{"compound": "amorphous In-Ga-Zn oxide (In:Ga:Zn = 1:3:2)", "system": "Zn atom (neighbours O at 1.98, 1.99 and 2.13 Å; H at 1.63 Å; nearest metal Ga at 2.97 Å; 1.63 Å from the defect) at interstitial H (charge -1; as H on metal; nearest metals Zn at 1.6 Å, Ga at 1.8 Å, Zn at 2.8 Å, Zn at 2.9 Å and Ga at 2.9 Å)", "method": "HSE06 ΔSCF on r²SCAN geometries", "remark": "not checked against measurements; a learned potential made the glass; usually not the lowest form at this charge; without the cell's charged background, about 0.2 eV higher per unit of positive charge", "Zn 2p core-level binding energy shift relative to the Zn average in the defect-free film [eV]": -0.01}
{"compound": "gas-phase reaction Hf(N(CH3)2)4 + cyclo[NHSiH2NHSiH2] → Hf(NHSiH2NHSiH2N(CH3)2)(N(CH3)2)3", "system": "second reactant: a molecular model of a silazane ring of two Si; surface modeled: silicon nitride", "method": "transition-state theory with Eckart tunneling on ωB97M-V//ωB97X-D3(BJ)", "remark": "not checked against measurements; a structure keeps a stray imaginary mode; overstated, as the saddle lies below the reactants", "decadic logarithm of the fraction of reactive collisions in the infinite-pressure limit at 100 °C": 0.0, "decadic logarithm of the fraction of reactive collisions in the infinite-pressure limit at 200 °C": -0.2, "decadic logarithm of the fraction of reactive collisions in the infinite-pressure limit at 300 °C": -1.0, "decadic logarithm of the fraction of reactive collisions in the infinite-pressure limit at 400 °C": -1.9}
{"compound": "4H-carborundum", "space_group": "#186", "system": "Au_C, polytype 4H, site C_h, q = +1, N_def = 1E20 cm^-3, carrier scattering excluded, direction-averaged", "method": "PBEsol (partly with r²SCAN force constants) + T-matrix and Boltzmann transport", "remark": "the same calculation in r2SCAN missed its lab check on dopants that give free carriers; the defect's scattering is probably a little low; from a small supercell, whose images affect the defect strongly", "lattice thermal conductivity at room temperature with a boundary scattering length of 20 nm [W/mK]": 21.6, "lattice thermal conductivity at room temperature with a boundary scattering length of 100 nm [W/mK]": 40.1, "lattice thermal conductivity at room temperature with a boundary scattering length of 1000 nm [W/mK]": 56.7}
{"compound": "amorphous indium gallium zinc oxide with an atomic ratio of In:Ga:Zn = 2:1:1", "system": "Ga atom (bonded to 4 O; 3.83 Å from the defect) at interstitial H (charge +1; as a hydroxyl; nearest metals In at 2.4 Å, In at 2.5 Å, Ga at 2.6 Å, In at 2.8 Å and In at 3.0 Å)", "method": "DFT-r2SCAN", "remark": "such values missed their lab check; a learned potential made the glass", "⁷¹Ga NMR quadrupolar coupling parameter C_Q [MHz]": 18.0, "η (EFG)": 0.85}
{"compound": "SiH3(NMe2) adsorbed on chlorinated rutile TiO2(110), with 2.6 terminal Cl and 2.6 bridging Cl per nm²", "system": "associative (non-dissociative) adsorption at 0.87 nm⁻²", "method": "ωB97M-V//r²SCAN+rVV10", "remark": "not checked against measurements; depends on the slab's thickness; at best metastable, as a reacted form is lower in r2SCAN+rVV10", "adsorption energy, defined as E(adsorbate/surface) − E(surface) − E(free adsorbate) [eV]": -1.00}
{"compound": "a-Al2O3 functionalized with OH at 7.2 groups/nm²", "system": "surface Al atom (bonded to 4 O, and to F of the adsorbate; 1.5 Å below the adsorbate-free surface's top heavy atom) beside reacted ClF3 (split into ClFO (with O from the slab, with no bond to the surface) and 2 × F (on Al)), adsorbed at an areal density of 0.90/nm²", "method": "PBEsol ΔSCF on r²SCAN+rVV10 geometries", "remark": "its lab check passed, but had no case like this; one small patch, and a learned potential made the glass; the surface is metastable, as it has a lower form; other products may be lower", "ΔBE(Al 2p3/2) vs. the substrate peak [eV]": 0.65}
{"compound": "formation of cyclo[CCCH2CCHCHCHCH]* and H* from cyclo[CCH2CCHCHCHCHCH]* on the Si termination of PtSi(011) (lattice constants b < a < c)", "method": "rev-vdW-DF2", "remark": "this method missed its lab check", "activation energy (E_a) relative to the adsorbed reactant state [eV]": 1.26}
{"compound": "shorted SrRuO3(001)/BaTiO3(001)/SrRuO3(001) MFM stack (tetragonal P4mm ferroelectric, RuO2 electrode termination)", "system": "9 cation planes thick, ending in BaO, cubic perovskite SrRuO3 strained to fit the film, abrupt single-domain model, polarity named as it started", "method": "HSE06 band edges on the r²SCAN+rVV10 line-up", "remark": "this method missed its lab check; the film is so thin that its interfaces distort its middle; the film lost most of its polarization as it relaxed", "n-type Schottky barrier with polarisation pointing away from the interface [eV]": 1.11, "electron SBH at the interface on the head side of the polarization vector [eV]": 1.05, "depth of the valence-band maximum below the electrode Fermi level (P away from the interface) [eV]": 2.17, "p-type SBH (polarization into the interface) [eV]": 2.24}